{"compound": "Cu", "space_group": "Fm-3m", "system": "intrinsic stacking fault on (111), under 3% compressive strain along the plane's normal, counting the work against that constant stress", "method": "RPBE on r2SCAN geometries", "remark": "not checked against measurements", "planar fault energy [mJ/m²]": 52.2}
{"compound": "silicon (Si)", "space_group": "Fd3̄m", "system": "ordered substitutional alloy with As occupying 1/8 of the Si sites, P4̄3m Si₇As cell, zero net charge, [111] tensile loading, transverse and shear stresses relaxed", "method": "r2SCAN", "tensile Cauchy stress σ at a strain of 15% [GPa]": 13.8, "tensile Cauchy stress σ at a strain of 17.5% [GPa]": 14.5, "tensile Cauchy stress σ at a strain of 20% [GPa]": 14.9, "tensile Cauchy stress σ at a strain of 22.5% [GPa]": 14.9, "tensile Cauchy stress σ at a strain of 25% [GPa]": 14.5}
{"compound": "bare Cu(111) as against amorphous SiO₂ with 4.1 × 10¹⁴ OH/cm²", "system": "initial uptake of HfCl4 after the inhibitor tris(dimethylamino)(methyl)silane (100 Pa; a layer with a one-molecule gap in each cell wherever it stays), 10 Pa precursor partial pressure", "method": "transition-state theory on r2SCAN+rVV10 (no better than guessing on published processes)", "remark": "this method missed its lab check on sticking probabilities; first steps on ideal surfaces, not a film's selectivity; one patch of a glass that a learned potential made; the limits are for a further step that takes 1 s or no time; the slab has a lower form; this approach missed its lab check on selectivity; uptake on SiO2 may be too high", "lower bound on the base-10 logarithm of the uptake rate on Cu(111) relative to SiO₂ at 150 °C": -3.0, "lower bound on the base-10 logarithm of the uptake rate on Cu(111) relative to SiO₂ at 250 °C": -5.5, "lower bound on the base-10 logarithm of the uptake rate on Cu(111) relative to SiO₂ at 350 °C": -7.2, "orders of magnitude by which uptake on Cu(111) is faster than on SiO₂ at 150 °C, upper limit": 0.0, "orders of magnitude by which uptake on Cu(111) is faster than on SiO₂ at 250 °C, upper limit": 0.0, "orders of magnitude by which uptake on Cu(111) is faster than on SiO₂ at 350 °C, upper limit": 0.0}
{"compound": "amorphous In-Ga-Zn-O (In:Ga:Zn = 1:1:4)", "system": "Zn atom (bonded to 4 O; 3.29 Å from the defect) at interstitial H (charge +1; as a hydroxyl; nearest metals Zn at 2.3 Å, Ga at 2.4 Å, Ga at 2.7 Å, Zn at 2.8 Å and Zn at 3.2 Å)", "method": "r2SCAN", "remark": "such values missed their lab check; a learned potential made the glass; includes a lasting rearrangement of the glass", "⁶⁷Zn quadrupole coupling C_Q (eQV_zz/h) [MHz]": 39.5, "quadrupolar asymmetry parameter η_Q": 0.26}
{"compound": "OH-terminated α-cristobalite SiO₂(101) bearing 4.9 single Si–OH groups per square nanometer", "system": "I atom (in HHfI2S; bonded to Hf; one of 2 alike) of the adsorbed product of the step O-HfI3* + H2S → O-HfI2(SH)* + HI (earlier: HfI4 binds at O-H and loses I as HI), surface coverage 0.61 nm⁻²", "method": "PBEsol ΔSCF on r2SCAN+rVV10 geometries", "remark": "its lab check passed, but had no case like this; the product may have lower forms", "binding energy E_b of the iodine 3d5/2 level with respect to the vacuum level of the surface without adsorbates (calibrated to one measured line) [eV]": 625.26}
{"compound": "splitting of chemisorbed SiF₂I into adsorbed SiF₂ and an iodine adatom on Si-terminated C54-type TiSi₂(111)", "method": "rev-vdW-DF2", "Si-I bond length in the transition state (breaking bond) [Å]": 3.35, "ν‡ (magnitude of the imaginary frequency, fixed slab) [cm^-1]": 22, "net atomic Bader charges summed over the adsorbate in the transition state [e]": -0.54, "zero-point energy contribution to the forward activation barrier [eV]": -0.01}
{"compound": "amorphous InGaZnO4", "system": "O atom (bonded to 5 Zn; 3.95 Å from the defect) at interstitial H (charge +1; as a hydroxyl; nearest metals Zn at 2.3 Å, Ga at 2.4 Å, Zn at 2.8 Å, In at 3.0 Å and Ga at 3.1 Å)", "method": "HSE06 on r2SCAN geometries", "remark": "such values missed their lab check; a learned potential made the glass; the structure isn't a minimum in HSE06; includes a lasting rearrangement of the glass; the sign means little, as η is near 1", "C_Q (e²qQ/h) of ¹⁷O [MHz]": 1.38}
{"compound": "Ir(111)-(2×2) with 0.25 ML of O in fcc sites", "system": "F atom (bonded to Ir of the surface; F-surface Ir 1.94 Å) of reacted NF3 (split into NO (with O from the slab, with no bond to the surface) and 3 × F (on Ir)), surface coverage 0.98 nm⁻²", "method": "r2SCAN+rVV10", "remark": "other products may be lower", "height z (z = 0 at the top heavy atom of the adsorbate-free surface) [Å]": 0.7}
{"compound": "polar orthorhombic (Pca21) ZrO2 with uncompensated vacancies on 4.69% of the O sites", "system": "stress-free, Zr32O61 cell, uniform polarization reversal through the tetragonal structure", "method": "PBEsol", "remark": "not checked against measurements", "polarisation switching barrier [meV per formula unit]": 44.9, "energy of the polarization-reversed state with respect to the starting state, for a fixed dopant arrangement [meV per formula unit]": 0.0, "spontaneous polarization P_s (half the switched charge along c) [μC/cm²]": 57.9}
{"compound": "H₂O(a) → OH(a) + H(a) on Al-terminated RuAl(100) predosed to a coverage of 20.5 O atoms/nm²", "system": "A = 1.07 nm²", "method": "harmonic transition-state theory on RPBE//rev-vdW-DF2", "remark": "the surface itself rearranges; an adsorbed state may be short-lived; the layer rearranges into a higher form than its reference, and a lower one may exist; the layer has a lower arrangement that the search missed; the barrier may be too high, as the path starts above the reactants' lowest state; may include a further rebuilding of the surface", "log10 of the reverse rate coefficient in s⁻¹ per surface site at 300 °C, for unit coverages of the reacting species": -20.2}
{"compound": "single interstitial La atom in a-SiO₂", "system": "charge state +2, averaged over the lowest-energy site in each cell", "method": "r2SCAN", "remark": "a learned potential made the glass; charge or spin leaves the guest in some cells", "net atomic charge of La from Bader analysis [e]": 2.15, "net spin moment [Bohr magnetons]": 1}
{"compound": "Ge(111), with one H on each top Ge atom", "system": "etch step (*Ge)3GeH + H2O(g) → (*Ge)2GeH(OH) + *GeH (H2O breaking the Ge-Ge back bond), 1.25 nm² cell", "method": "rev-vdW-DF2//r2SCAN+rVV10", "remark": "not checked against measurements", "adsorption energy ΔE_ads of the unreacted species (more negative = more strongly bound) [eV]": -0.11, "ΔE_rxn from isolated reactants to product [eV]": 0.91}
{"compound": "gaseous Cu(CNMe)", "system": "name: (methyl isocyanide)copper", "method": "B2GP-PLYP-D3(BJ)//ωB97X-D3(BJ)", "remark": "not checked against measurements", "vertical IE [eV]": 5.45, "adiabatic ionization potential [eV]": 5.43, "adiabatic electron affinity (optimised anion fragmented but still loosely held together) [eV]": 0.75, "VDE (anion optimizes to a loose complex of fragments) [eV]": 1.51}
{"compound": "dissociation of Al(N(CH₃)₂)Br₂* into Al(N(CH₃)₂)Br* and Br* on Al-terminated Al₃Ta(110)", "method": "RPBE//rev-vdW-DF2", "remark": "this method puts whole depositions too far uphill", "ΔE of reaction with adsorbates at infinite separation [eV]": 0.24}
{"compound": "bromellite (beryllia)", "system": "Ga substituting for Be (GaBe), charge state +1, free-carrier scattering neglected, defect concentration 1 × 10²⁰ cm⁻³", "method": "PBEsol (partly with r2SCAN force constants) + T-matrix and Boltzmann transport", "remark": "the same calculation in r2SCAN missed its lab check on dopants that give free carriers; the defect's scattering is probably a little low", "mean defect scattering rate of 3 THz phonons [ns⁻¹]": 6.3, "mean defect scattering rate of 4 THz phonons [ns⁻¹]": 56, "mean defect scattering rate of 6 THz phonons [ns⁻¹]": 260, "mean defect scattering rate of 8 THz phonons [ns⁻¹]": 78, "mean defect scattering rate of 12 THz phonons [ns⁻¹]": 71, "mean defect scattering rate of 16 THz phonons [ns⁻¹]": 74}
{"compound": "product complex of the gas-phase silylation Ru(MeCp)2 + SiH4 → Ru(MeCp)(SiH3) + MeCpH", "system": "singlet; MeCpH: 1-methylcyclopentadiene", "method": "PBE0-D3(BJ)//ωB97X-D3(BJ)", "remark": "not checked against measurements", "relative enthalpy ΔH at 298 K (isolated reactants taken as zero) [kJ mol⁻¹]": 30.8}